DFT results

We ran r2SCAN+rVV10 on the Au adatom on the S side of free-standing monolayer Janus 2H-WSSe (remark: not checked against measurements) and found that its binding energy of the free neutral atom to the sheet (positive if bound) is 0.99 eV. When Au_ad on free-standing ML 2H-WS₂ is calculated with r2SCAN+rVV10 (remark: not checked against measurements), the binding energy of the free neutral atom to the sheet (positive if bound) is 0.97 eV. When an adatom of Y on free-standing monolayer h-BN is calculated with HSE (remark: not checked against measurements), the binding energy of the free neutral atom to the sheet (positive if bound) is 0.12 eV. When interstitial In inside the layer in free-standing monolayer InSe is calculated with r2SCAN+rVV10 (remark: the same atoms are lower as another defect; not checked against measurements), the binding energy of the free neutral atom to the sheet (positive if bound) is 0.03 eV. We ran rev-vdW-DF2 on an adatom of Sb on free-standing monolayer 1T-HfSe2 (remark: its spin or shape changed in this method; not checked against measurements) and found that its binding energy of the free neutral atom to the sheet (positive if bound) is 0.91 eV. We ran rev-vdW-DF2 on Pd_ad on free-standing ML 2H-MoSe₂ (remark: not checked against measurements) and found that its binding energy of the free neutral atom to the sheet (positive if bound) is 2.18 eV. We ran HSE on an adatom of Ti on free-standing monolayer 2H-WTe2 (remark: the same atoms are lower as another defect; not checked against measurements) and found that its binding energy of the free neutral atom to the sheet (positive if bound) is 1.80 eV. We ran r2SCAN+rVV10 on Sn adatom on freestanding monolayer 1T-SnSe₂ (remark: depends on the cell's size; a carrier spreads over the cell; not checked against measurements) and found that its binding energy of the free neutral atom to the sheet (positive if bound) is 3.14 eV. We ran r2SCAN+rVV10 on Bi_ad on free-standing ML 2H-MoS₂ (remark: not checked against measurements) and found that its binding energy of the free neutral atom to the sheet (positive if bound) is 0.32 eV. When Li_ad on free-standing ML 2H-WSe₂ is calculated with rev-vdW-DF2 (remark: depends on the cell's size; a carrier spreads over the cell; not checked against measurements), the binding energy of the free neutral atom to the sheet (positive if bound) is 1.19 eV. When an adatom of Ti on free-standing monolayer 1T-ZrS2 is calculated with HSE (remark: not checked against measurements), the binding energy of the free neutral atom to the sheet (positive if bound) is 3.99 eV. When the O interstitial embedded within the layer of free-standing monolayer BiOCl is calculated with rev-vdW-DF2 (remark: the same atoms are lower as another defect; not checked against measurements), the binding energy of the free neutral atom to the sheet (positive if bound) is 1.09 eV. When an extra Sn atom on the surface of free-standing puckered monolayer SnS is calculated with rev-vdW-DF2 (remark: not checked against measurements), the binding energy of the free neutral atom to the sheet (positive if bound) is 1.72 eV. When an extra Ge atom on the surface of free-standing puckered monolayer GeSe is calculated with rev-vdW-DF2 (remark: the same atoms are lower as another defect; not checked against measurements), the binding energy of the free neutral atom to the sheet (positive if bound) is 2.22 eV. We ran r2SCAN+rVV10 on interstitial Ti inside the layer in free-standing monolayer 2H-MoTe2 (remark: not checked against measurements) and found that its binding energy of the free neutral atom to the sheet (positive if bound) is 4.44 eV. We ran HSE on F_ad on free-standing ML β-As (remark: not checked against measurements) and found that its binding energy of the free neutral atom to the sheet (positive if bound) is 2.38 eV. We ran r2SCAN+rVV10 on an adatom of O on free-standing monolayer WSi2N4 (remark: not checked against measurements) and found that its binding energy of the free neutral atom to the sheet (positive if bound) is 2.37 eV. We ran HSE on the Ti adatom on the S side of free-standing monolayer Janus 2H-MoSSe (remark: not checked against measurements) and found that its binding energy of the free neutral atom to the sheet (positive if bound) is 2.48 eV.